Computed values

DFT-PBEsol run on Zr₂CN [P4/mmm, No. 123], +3% uniaxial strain along [001], other dimensions held finished: D(E) averaged from about 0.2 eV below to about 0.2 eV above E_F = 0.259 states/eV per atom, avg. Fermi velocity v_F = 7.869 10⁵ m/s, strain energy = 16.32 meV/atom, axial stress under uniaxial loading (tensile positive) = 13.73 GPa